Ti2SSe3, sheet
functional: r²SCAN
E_form: -1.34 eV/atom

C5FeO5 (C2/c, #15), pressure: 0.5 GPa
functional: r2SCAN+D3(BJ)
calculated direct gap E_g,dir: 3.870 eV

Ti5Ni3 (P4/mmm, #123), -1.2% isotropic strain within the (001) plane
functional: MEAM (force field)
strain energy: 1.800 meV atom⁻¹
⟨σ_∥⟩ (tension positive): -1.705 GPa

3R-niobium(IV) sulfide (R3m, #160), pressure: 2 GPa
functional: r2SCAN+D3(BJ)
lattice constant a: 3.309 Å
lattice constant c: 17.64 Å
mass density: 4.676 g/cm^3
average nearest-neighbor distance ⟨d_NN⟩: 2.460 Å
shortest center-to-vertex distance in the Nb coordination polyhedron: 2.458 Å
maximum distance from Nb to its first-shell neighbors: 2.465 Å
measured: NbS2 (rhombohedral, R3m) at ambient pressure: a = 3.33, c = 17.91 Å, density = 4.4 g/cm³ (298 K)